Computed values

Within r2SCAN, orthorhombic Nb2PdPt3 (Pmm2) is found to have a Re(ε) at 633 nm of 6.1 and an ε2 at 633 nm of 24.
Within r2SCAN+rVV10, cubic Y4SnBi3 (Pm-3m) is found to have a Re(ε) at 633 nm of 5.4 and an ε2 at 633 nm of 9.4.